Calculated properties

crystal; space group; functional; calculated VBM–CBM gap [eV]; experiment
SrLa4Y5; P-6m2; DFT (PBE); 0.00; -
TlBi2CuS4; Cmc21; DFT (r2SCAN); 0.71; -
NaIrS2; No. 166; hybrid DFT (HSE06); 2.17; -
Na2ScBr4F; I4/m; r²SCAN+rVV10; 3.78; -
SrCaSeCl2; No. 156; GW (G0W0@r²SCAN); 5.72; -
TaS2Cl2; No. 2; hybrid DFT (HSE06); 2.40; -
ordered Hf0.5Zr0.5O; No. 157; DFT (r2SCAN); 0.00; -
K2PtBr4; No. 123; hybrid DFT (HSE06); 2.75; -
BiZrF7; No. 4; DFT (r2SCAN); 5.73; -
SrTiO3; No. 167; evGW0; 4.08; SrTiO3 (cubic perovskite, Pm-3m): band gap 3.3 eV (indirect, approximate)
Cu4AuSc5O10; No. 12; hybrid DFT (HSE06); 3.50; -
AlOCl; No. 59; r²SCAN+rVV10; 6.69; -